formula; space group; case; functional; mean density of states in a window of roughly ±0.2 eV centred on E_F [states/eV per atom]
Pd2GeSi; P21/m; +1.5% biaxial strain in the (010) plane; r²SCAN; 0.258
SrZn2Ge2; No. 139; pressure: 1.5 GPa; r²SCAN; 0.174